DFT results

Compound, Space group, Case, Theory, Remark, Result
rhombohedral bismuth(III) telluride, -, "N at the Te position, occupying the 6c position, with site-to-neighbor distances to 3 Bi and 2 Te averaging 3.36 Å", r2SCAN+rVV10 with HSE06 band edges, this method missed its lab check, upper limit of the stable charge-state range 0.00 e; lowest stable defect charge state -1 e
amorphous HfO₂ with a surface OH density of 6.7 nm⁻², -, "reaction O-H* + Si2Cl6 → O-Si(SiCl3)Cl2* + HCl (first ligand exchange; SiCl3 = trichlorosilyl), 1.19 nm² supercell", HSE06-D3(BJ)//r2SCAN+rVV10, r2SCAN+rVV10 missed its lab check on barriers; a lower path may exist; one patch of a glass that a learned potential made; other bonds change too; the saddle covers only part of the step, energy barrier relative to the adsorbed reactants 0.68 eV; transition-state energy relative to the separated reactants -1.26 eV; reverse barrier from an intermediate 0.15 eV; overall ΔE‡ including the desorption step (greatest rise from any state to any that follows it) 0.77 eV
rutile SnO₂(110) bearing terminal and bridging OH at 4.7 and 4.7 nm⁻² respectively, -, "C atom (in C4H12N2Sn; bonded to 3 H and N; one of 4 alike) of the adsorbed product of the step O-H* + O-Sn(NMe2)3* → (O)2Sn(NMe2)2* + HNMe2 (earlier: Sn(NMe2)4 binds at O-H and loses NMe2 as HNMe2), surface coverage 0.78 nm⁻²", PBEsol ΔSCF on r2SCAN+rVV10 geometries, not checked against measurements; the product may have lower forms, ΔBE(C 1s) relative to C bound to 3 H and N in TDMASn vapor 0.19 eV
amorphous InGaZnO4 (cooled at 3 K/ps), -, "Zn atom (bonded to 4 O; to 5 O without the defect; 2.20 Å from the defect) at an O vacancy holding two H (charge +2; as one H on metal and a hydroxyl; the missing O was bonded to 2 In and 2 Zn; nearest metals In at 2.1 Å, In at 2.1 Å, Zn at 2.2 Å, Zn at 2.5 Å and Ga at 3.4 Å)", HSE06 on r2SCAN geometries, such values missed their lab check; a learned potential made the glass, C_Q(⁶⁷Zn) 29.2 MHz
amorphous CaMgSi2O6, -, "reaction Mg-O + NH3 → Mg-NH2 + H-O of one molecule with one Mg-O bond, at one 2.01 Å bond picked for a low transition state, with the attacked Mg bonded to 4 O, and the leaving O to 1 Si, 2 Mg and 1 Ca at angles of 87°, 113° and 126° to the bond", r2SCAN+rVV10, not checked against measurements; a learned potential made the glass; other bonds change too; the search is unsure in glasses with a metal, energy of the unreacted molecule adjacent to the bond vs. the isolated molecule and guest-free glass -0.55 eV
bare non-crystalline Al₂O₃, -, "Cl atom (in ClH2Si; bonded to Si) of reacted SiH2Cl2 (split into ClH2Si (on O) and Cl (on Al)), surface coverage 0.90 nm⁻²", r2SCAN+rVV10, "one small patch, and a learned potential made the glass; other products may be lower", Cl–Si bond length 2.06 angstrom; height relative to the topmost heavy atom of the surface before adsorption 1.9 angstrom
4H-carborundum, No. 186, "C–Ga defect pair (Cᵢ–Ga_Si), 4H polytype, charge +1, on the Si site with 4 C at 1.89 to 1.90 Å and the C site with 4 Si at 1.89 Å, atom: C with 1 C at 1.25 Å, 1 Si at 1.80 Å and 1 Ga at 2.07 Å, part of the defect", r2SCAN ΔSCF, such values missed their lab check, initial-state C 1s binding-energy shift with respect to the C site average in the pristine crystal 2.44 eV
clean (2×2)-reconstructed InAs(111)B surface, -, "reaction PH2C(CH3)3(g) → PHC(CH3)3* + H* (dissociative adsorption) at two atoms of one trimer (bare As and bare As), 1.92 nm² surface cell", rev-vdW-DF2//r2SCAN+rVV10, not checked against measurements, E_ads before reaction (negative = bound) -0.38 eV; reaction energy relative to the separated reactants -0.22 eV
Pd atom dissolved interstitially in amorphous Ru₃₇Ta₃₇N₂₆, -, "inserted into the largest voids, then relaxed, average over sites", r2SCAN, a learned potential made the glass, Pd Bader charge at the local minimum -0.70 e; volume enclosed by the zero-flux surfaces around Pd at its equilibrium site 17.5 Å^3; local magnetic moment of Pd in the relaxed position 0 Bohr magnetons; relaxed NN distance around Pd 2.40 angstrom
the second transition state in the aqueous cleavage of the Si-O bond of Si(OH)2F-OSiH3 (a cluster model of SiO2) by H3PO4, -, "2 further explicit waters, etchant at 1 mol/L, associative path; at this point: H transfer", ωB97M-V/SMD//B3LYP-D4, -, Si-O Wiberg bond order (bond to the leaving group) 0.45; central Si atomic charge (IAO) 1.93 e; q_IAO(leaving O) -0.92 e
Rh atom dissolved interstitially in amorphous LaAlO₃, -, "charge state +3, averaged over the lowest-energy site in each cell", r2SCAN, this method missed its lab check; a learned potential made the glass, nearest-neighbor distance of Rh 1.92 angstrom
"decomposition Al(N(CH₃)₂)2(EtCp)(a) → Al(N(CH₃)₂)2(a) + EtCp(a) on the (101̄1) facet of Ni₂Al₃, Al-terminated", -, -, RPBE//rev-vdW-DF2, -, ETS − E(gas-phase reactant) -0.68 eV
H-terminated Ge(111) (one H per surface Ge atom), -, "ordered monolayer of the alkene C20H40 (Ge-H* + R-CH=CH2 → Ge-CH2CH2R*, R = octadecyl)", BEEF-vdW on rev-vdW-DF2 geometries, "not checked against measurements; a small difference, which magnifies errors", differential reaction energy per molecule from 3.61 to 4.81 molecules/nm² (negative = favorable) -2.2 eV
"bare NiSi (010) substrate (Pnma axes, b < a, c)", -, "Cl atom (in Cl3Ta; bonded to Ta) of reacted TaCl5 (split into Cl3Ta (on Ni and Si) and 2 × Cl (on Si)), surface coverage 0.89 nm⁻²", RPBE ΔSCF on r2SCAN+rVV10 geometries, "not checked against measurements; the thin slab distorts; the surface is metastable, as it has a lower form; other products may be lower", "ΔEB(Cl 2p3/2) + Φ(adsorbate-free surface), relative to the average over 5 Cl bonded to Ta in gaseous TaCl₅ -2.53 eV"
second intermediate in the aqueous oxidation of the Ge-Si bond of Ge(OH)3-SiH3 (a cluster model of SiGe) by H2O2 with F⁻, -, "3 further explicit waters, etchant at 1 mol/L, its parts already together, multistep oxidation; at this point: with the bond broken and nothing in its place", B3LYP-D4/C-PCM, -, Ge–Si(leaving group) distance 3.898 angstrom
"Si₂Cl₆* → SiCl₂SiCl₃* + Cl* elementary reaction on Si-terminated IrSi ((011) facet, axes b < a < c) with an P precoverage of 10.2 per nm²", -, surface cell area 1.57 nm², RPBE//rev-vdW-DF2, "the surface itself rearranges; the layer rearranges into a higher form than its reference, and a lower one may exist; an adsorbed state may be short-lived; the saddle has no imaginary mode on a rigid slab; DFT didn't follow the whole path", activation energy of the reverse reaction from the separately adsorbed products 0.67 eV